Computed values

DFT (r2SCAN) predicts that a Ga atom (bonded to 4 O; 3.24 Å from the defect) at an O vacancy with one H 4.2 Å away (charge -1; as H on metal; the missing O was bonded to 2 In, 1 Ga and 1 Zn; the metals nearest to the vacant site are In at 1.6 Å, In at 2.0 Å, Zn at 2.2 Å, Ga at 3.3 Å and Ga at 3.4 Å) in InGaZnO4 with an amorphous structure (remark: such values missed their lab check; a learned potential made the glass; metals trap two of the electrons, and in HSE06 such forms are almost never as stable as charge +1) has a ⁷¹Ga quadrupolar coupling constant C_Q of 25.0 MHz and a quadrupolar asymmetry parameter ηQ of 0.28.

HSE06 on r2SCAN geometries gives a Ga atom (bonded to 4 O; to 5 O without the defect; 3.50 Å from the defect) at an O vacancy (charge +2; the missing O was bonded to 2 In and 1 Zn; nearest metals Zn at 2.4 Å, Zn at 2.6 Å, In at 2.7 Å, In at 3.0 Å and In at 3.1 Å) in amorphous oxide with a metal composition of In:Ga:Zn = 2:1:3 (remark: such values missed their lab check; a learned potential made the glass) a ⁷¹Ga quadrupolar coupling constant C_Q of -14.1 MHz.

r2SCAN-D4/SMD//B3LYP-D4 gives wet-chemical Ge-Si bond oxidation in SiGe (Ge(SiH3)2(OH)-SiH3 cluster) by aqueous H2O2 containing HCl (3 further explicit waters, etchant at 1 mol/L, its parts already together, an alternative to the lowest path found, multistep oxidation) (remark: this method missed its lab check; ωB97M-V's barriers for Ge and SiGe are far above those from measured etch rates) a Gibbs free energy barrier at 25 °C (largest rise from the reactants or any preceding minimum) of 64.7 kJ mol⁻¹.

DFT (r2SCAN) predicts that a Ga atom (bonded to 5 O; 2.60 Å from the defect) at an O vacancy (charge +2; the missing O was bonded to 1 In and 3 Ga; nearest metals In at 2.0 Å, Ga at 2.3 Å, Ga at 2.3 Å, Ga at 2.6 Å and Ga at 3.4 Å) in amorphous In-Ga-Zn oxide (In:Ga:Zn = 1:2:1) (remark: not checked against measurements; a learned potential made the glass; includes a lasting rearrangement of the glass; without the cell's charged background, about 0.2 eV higher per unit of positive charge; with the core hole its sign may differ) has an initial-state Ga 1s core-level binding energy shift relative to the Ga average in the defect-free film of 0.39 eV and a ΔEB(Ga 1s, initial state) with respect to the same site in the defect-free cell of 0.12 eV.

DFT-PBEsol gives the band of the wag of CH2 bonded to C and N (one mode per cell) at the reacting site after the step (O)2Hf(NEtMe)2* + H2O → (O)2Hf(NEtMe)(OH)* + HNEtMe (earlier: Hf(NEtMe)4 binds at O-H and loses NEtMe as HNEtMe, then the grafted group loses NEtMe as HNEtMe to another O-H) on amorphous SiO2 surface model (OH coverage = 4.1 nm⁻²) (1.5 nm² cell) (remark: not checked against measurements; one small patch, and a learned potential made the glass; the product may have lower forms) a surface-normal component of the infrared intensity per cell of 0.5 km/mol.

PBEsol + non-self-consistent spin-orbit coupling on rescaled r2SCAN geometries gives a free-standing 1.91 nm thick (10-10) film of Re in P63/mmc (16 atomic layers, both faces Re-terminated and cut 0.80 Å above the next layer, 300 K, current along [0001]) (remark: not checked against measurements) a ballistic conductance divided by width (Gb/W) of 19.6 G₀/nm, a ballistic electrical conductance divided by cross-section area of 0.796 ×10¹⁵ S/m², a conductance per unit cross section relative to bulk in the ballistic limit of 0.800 and a fraction of bulk conductivity at the same constant scattering time of 0.491.

DFT (r2SCAN) gives an O vacancy near the interface of amorphous HfO2 on amorphous SiO2 (5.5 Å into the amorphous HfO2 from interface 1) (remark: one site in one model; shallow levels aren't counted; a lower structure may be missing) a most stable defect charge state with the Fermi energy at the amorphous HfO2 valence-band edge of 2 e and an equilibrium charge state at EF = EC in a-HfO2 of 0.00 e.

LDA on PBEsol geometries gives chlorine atoms randomly occupying silicon lattice sites in ruthenium monosilicide in Pm-3m, No. 221 (6.1 per 100 lattice sites, or 12% of the Si sites) a density of states at the Fermi level of 0.32 states/(eV atom).

LAK ΔSCF on r2SCAN geometries predicts that an O atom (neighbours Ga at 1.86 Å (which has 4 O), Zn at 2.01 Å (4 O), Zn at 2.04 Å (4 O), In at 2.23 Å (4 O); 3.32 Å from the defect) at an O vacancy with one H 3.3 Å away (charge -1; as H on metal; the missing O was bonded to 2 In and 2 Zn; the metals nearest to the vacant site are In at 1.6 Å, Zn at 1.8 Å, Zn at 2.0 Å, Zn at 2.3 Å and Zn at 3.6 Å) in amorphous oxide with a metal composition of In:Ga:Zn = 5:1:6 (remark: not checked against measurements; a learned potential made the glass; it may ionize in a larger cell; metals trap two of the electrons, and in HSE06 such forms are almost never as stable as charge +1; without the cell's charged background, about 0.2 eV higher per unit of positive charge) has an O 1s XPS binding energy shift vs. the mean over O atoms in the defect-free film of 0.28 eV.

r2SCAN + Landauer transport gives the bcc Mo Σ9 (221)[1-10] symmetrical tilt grain boundary containing Mn (substituting for Mo, 1.12 solute atoms per nm²) (remark: this method missed its lab check on pure metals' clean boundaries; what a magnetic solute adds depends strongly on the functional; the functionals differ on the solute's moment; may not be converged) a change in specific resistance relative to the clean grain boundary of -0.032 fΩ m², a specific resistance of 0.862 fΩ m², an average electron reflection coefficient of 50.8 % and an areal Landauer conductance of 0.5891 ×10¹⁵ S/m².

DFT (r2SCAN) predicts that Hg-substituted GaAs (F-43m, 3.12% Hg occupancy on the Ga site, 6.9×10²⁰ cm⁻³) (periodic array of neutral dopants, at the undoped r2SCAN lattice, no spin-orbit coupling) (remark: not checked against measurements) has a free-hole density normalized to the dopant density (p/N_dop) of 1.

LAK + Landauer transport predicts that Sn occupying the Cu site at the (211) twin boundary in θ-CuAl2 (1.36 solute atoms per nm²) (remark: the same calculation in r2SCAN missed its lab check on pure metals' clean boundaries; may include another fault beside the boundary; a lower, rearranged form isn't counted; may not be converged) has a change in specific resistance relative to the clean grain boundary of 0.028 fΩ m², a specific resistance of 0.976 fΩ m², an average electron reflection coefficient of 47.6 % and an areal Landauer conductance of 0.4881 ×10¹⁵ S/m².

B3LYP-D4/C-PCM gives the second transition state in the aqueous cleavage of the Si-O bond of Si(CH3)(OH)2-OSiH3 (a low-k organosilicate cluster model) by HF2⁻ (6 further explicit waters, etchant at 1 mol/L, associative path; at this point: Si-O breaks and H transfer) a d(Si–O) for the bond to the leaving group of 2.051 Å and an absolute value of the imaginary frequency of 677 cm-1.

HSE06 on r2SCAN geometries predicts that an O atom (bonded to 1 In and 2 Ga; 3.01 Å from the defect) at interstitial H (charge -1; as a hydroxyl; nearest metals Ga at 2.4 Å, In at 2.7 Å, In at 2.8 Å, Ga at 2.8 Å and In at 3.0 Å) in In-Ga-O in the amorphous phase (In:Ga at. ratio 2:1) (remark: such values missed their lab check; a learned potential made the glass; it may ionize in a larger cell; metals trap two of the electrons, and in HSE06 such forms are almost never as stable as charge +1) has a ¹⁷O quadrupolar coupling constant C_Q of 5.35 MHz.

rev-vdW-DF2 gives AlCl3/Al3Ti(110) (Al-terminated, Al precoverage 17.1 nm⁻²) (1.4 nm² cell) (remark: the surface itself rearranges) a shortest aluminum-aluminum bond from adsorbate to surface of 2.56 Å, a shortest adsorbate-to-substrate Cl–Al bond distance of 2.46 Å and a maximum Al–Cl bond distance in the adsorbate of 2.27 Å.

DFT (r2SCAN) predicts that the magnesium–titanium complex (Mg_{Si}–Ti_{Si}) in beta-silicon nitride (net spin 0 μB at charge -2 and 1 μB at charge -3) (remark: the pair isn't bound at some charges; such energies were too low in their lab check) has a vertical absorption energy for exciting an electron from the defect at charge -3 to the conduction band of 1.28 eV and a vertical photoluminescence energy for hole capture at charge -3 of 3.71 eV.